1. initially clean Cu(100) after adsorption of 7.9 F atoms per nm², 1.01 nm² cell: r²SCAN+rVV10 (remark: from a provisional projection) bond-averaged F-Cu ICOHP for added F atoms with Cu coordination number 2 -1.69 eV, ⟨ICOBI⟩(F–Cu), added F, CN_Cu = 2 0.18